Computed values

the reaction cyclo[CH2CH2CH2CH2CH]* → cyclo[CH2CH2CH2CHCH]* + H* on Ni/Si-terminated NiSi(010) (axes b < a < c) was studied in harmonic transition-state theory on r²SCAN+rVV10//rev-vdW-DF2 (remark: the same calculation in rev-vdW-DF2 missed its lab check on barriers), where its log10 of the forward rate constant in s⁻¹ (200 °C) equals 2.8, its log10 of the forward rate constant in s⁻¹ (300 °C) equals 4.6, its log10 of the forward rate constant in s⁻¹ (400 °C) equals 5.9 and its log10 of the backward rate constant in s⁻¹ (300 °C, per site at unit coverages) equals -1.5.
the conversion of adsorbed CH2CCHCCH and adsorbed oxygen into adsorbed CHCCHCCH and adsorbed OH on Mo(110) was studied in harmonic transition-state theory on r²SCAN+rVV10//rev-vdW-DF2 (remark: the same calculation in rev-vdW-DF2 missed its lab check on barriers), where its log10 of the forward rate constant in s⁻¹ (200 °C, per site at unit coverages) equals 0.9, its log10 of the forward rate constant in s⁻¹ (300 °C, per site at unit coverages) equals 3.0, its log10 of the forward rate constant in s⁻¹ (400 °C, per site at unit coverages) equals 4.6 and its log10 of the backward rate constant in s⁻¹ (300 °C, per site at unit coverages) equals 6.5.
Within harmonic transition-state theory on r²SCAN+rVV10//rev-vdW-DF2, the elementary step WBr5(ads) + H(ads) → WBr4(ads) + HBr(ads) on tetragonal WSi2(112) with Si termination (remark: the same calculation in rev-vdW-DF2 missed its lab check on barriers) is found to have a log10 of the forward rate constant in s⁻¹ (200 °C, per site at unit coverages) of -9.5, a log10 of the forward rate constant in s⁻¹ (300 °C, per site at unit coverages) of -5.5 and a log10 of the forward rate constant in s⁻¹ (400 °C, per site at unit coverages) of -2.6.
Within harmonic transition-state theory on rev-vdW-DF2, the conversion of adsorbed Rh(CH2CHCH2)2 and adsorbed oxygen into adsorbed Rh(CH2CHCH2)(CH2CHCH) and adsorbed OH on Rh(211) (remark: this method missed its lab check on barriers) is found to have a log10 of the forward rate constant in s⁻¹ (200 °C, per site at unit coverages) of 0.1, a log10 of the forward rate constant in s⁻¹ (300 °C, per site at unit coverages) of 2.5, a log10 of the forward rate constant in s⁻¹ (400 °C, per site at unit coverages) of 4.2 and a log10 of the backward rate constant in s⁻¹ (300 °C, per site at unit coverages) of -1.4.
Within harmonic transition-state theory on RPBE//rev-vdW-DF2, the Al–Cl bond-breaking step Al[MeC(NMe)2]Cl2* → Al[MeC(NMe)2]Cl* + Cl* on CoAl(110) (mixed Al/Co termination) (Me-amd: N,N'-dimethylacetamidinate) (remark: close to its periodic image, so may depend on the cell's size) is found to have a log10 of the forward rate constant in s⁻¹ (200 °C) of 10.0, a log10 of the forward rate constant in s⁻¹ (300 °C) of 10.5, a log10 of the forward rate constant in s⁻¹ (400 °C) of 10.8, a log10 of the backward rate constant in s⁻¹ (300 °C, per site at unit coverages) of 1.6 and a log10 of the reaction probability per collision from the gas (300 °C) of -10.8.
the reaction IrO(hfac)* → Ir(hfac)* + O* on Ir(211) (hfac: hexafluoroacetylacetonate) was studied in harmonic transition-state theory on rev-vdW-DF2 (remark: this method missed its lab check on barriers), where its log10 of the forward rate constant in s⁻¹ (200 °C) equals 4.8, its log10 of the forward rate constant in s⁻¹ (300 °C) equals 6.0, its log10 of the forward rate constant in s⁻¹ (400 °C) equals 6.8 and its log10 of the backward rate constant in s⁻¹ (300 °C, per site at unit coverages) equals 1.2.
Within harmonic transition-state theory on r²SCAN+rVV10//rev-vdW-DF2, *CHOH → *HCO + *H on t-MoSi2(112) (tetragonal phase, Si-terminated) (remark: the same calculation in rev-vdW-DF2 missed its lab check on barriers; the surface itself rearranges) is found to have a log10 of the forward rate constant in s⁻¹ (200 °C) of 5.3, a log10 of the forward rate constant in s⁻¹ (300 °C) of 6.8 and a log10 of the forward rate constant in s⁻¹ (400 °C) of 7.8.
the reaction Al(N(CH3)2)F2* → Al(N(CH3)2)F* + F* on Al/Ni-terminated NiAl(110) was studied in harmonic transition-state theory on RPBE//rev-vdW-DF2, where its log10 of the forward rate constant in s⁻¹ (200 °C) equals 6.7, its log10 of the forward rate constant in s⁻¹ (300 °C) equals 7.9, its log10 of the forward rate constant in s⁻¹ (400 °C) equals 8.7, its log10 of the backward rate constant in s⁻¹ (300 °C, per site at unit coverages) equals 12.1 and its log10 of the reaction probability per collision from the gas (300 °C) equals -1.1.